First-principles data

LAK on r²SCAN geometries predicts that an O atom (bonded to 1 In, 1 Ga and 1 Zn at 1.82 to 2.13 Å) in amorphous In-Ga-Zn-O (In:Ga:Zn = 2:3:1) (non-defective cell, melt-quench realization 5) (remark: such values missed their lab check; a learned potential made the glass) has a ¹⁷O C_Q of -3.93 MHz.
r²SCAN + Kubo-Greenwood on PBEsol geometries gives random substitution of tantalum by rhodium in Ta (Im3̄m) (3.0 defects per 100 lattice sites, static lattice, directionally averaged) a residual electrical resistivity of 6.8 μΩ·cm and a residual resistivity per unit defect concentration of 2.3 μΩ cm per % of sites.
r²SCAN+rVV10 gives the etch step (*Ge)2GeF2 + H2O(g) → (*Ge)GeF2(OH) + *GeH (H2O breaking the Ge-Ge back bond; once the site has reacted with 1 F2) on fluorine-passivated Ge(100)-2×1 surface with one fluorine atom on each dimer atom (1.28 nm² surface cell) a ΔE_ZPE, adsorbed reactant to TS of -0.15 eV, a zero-point correction to the barrier measured from the separated reactants of -0.06 eV, a change in zero-point energy upon adsorption, before reaction of 0.09 eV and a zero-point energy difference, product minus isolated reactants of 0.01 eV.
r²SCAN predicts that SiC (F4̄3m) (uniaxial strain ε_zz, z ⊥ (111), ε_xx = ε_yy = ε_xy = 0) has an elastic strain energy per atom under a tensile strain of 1.2% of 2.6 meV atom⁻¹, an elastic strain energy per atom under a tensile strain of 3% of 15.8 meV atom⁻¹, an elastic strain energy per atom under a tensile strain of 6% of 60.0 meV atom⁻¹, an elastic strain energy per atom under a tensile strain of 9% of 126.8 meV atom⁻¹, an elastic strain energy per atom under a tensile strain of 12% of 209.6 meV atom⁻¹ and an elastic strain energy per atom under a tensile strain of 15% of 300.7 meV atom⁻¹.
r²SCAN with semicore states gives an In atom (bonded to 6 O at 2.14 to 2.28 Å) (the lower in coupling of 2 such) in non-crystalline In-Zn oxide of metal composition In:Zn = 2:1 (non-defective cell, melt-quench realization 6) (remark: such values missed their lab check, which had only other elements; a learned potential made the glass) a ¹¹⁵In quadrupolar coupling constant C_Q of -135 MHz.
rev-vdW-DF2//r²SCAN+rVV10 predicts that α-quartz SiO₂(0001) with 9.7 geminal silanols per nm², following Cl-for-OH substitution at 6.3 per nm² (1.44 nm² surface cell) (remark: a rebuilt layer, which a real surface needn't reach) has a surface-modification-induced change in vacuum level relative to the electrostatic potential at the slab center of 0.32 eV.
TASK predicts that a silicon vacancy (V_Si) in the vicinity of the Si(001)-Si₄O₅N₂ interface (1.0 Å into Si from interface 1, site bonded to 1 O and 3 Si) (remark: one site in one model; the same calculation in HSE06 missed its lab check) has a trap energy E_T − E_V for the +1/0 transition, referenced to the Si valence band of 0.18 eV.
RPBE gives W diffusion along the Σ19 (116)[1-10] symmetric tilt grain boundary in bcc Mo (remark: the same calculation in r2SCAN missed its lab check) a diffusion barrier of the W_MoV_Mo pair along [331̄] of 2.08 eV, a migration energy of the W interstitial or interstitialcy along [11̄0] of 1.16 eV and a migration energy of the W interstitial or interstitialcy along [331̄] of 2.85 eV.